Calculated properties

CH₃C(CH₂)CH₃ adsorbate on the Si termination of hexagonal MoSi₂(10-11); rev-vdW-DF2; d(C_ads–Si_surf), shortest 1.91 Å; d_max(C-C) within the adsorbate 1.55 Å
CH₃CHC/PtSi(011), Si-terminated, axes b < a < c; rev-vdW-DF2 (remark: the surface itself rearranges); d(C_ads–Si_surf), shortest 1.91 Å; d_max(C-C) within the adsorbate 1.49 Å; intra-adsorbate C–H bond length 1.10 Å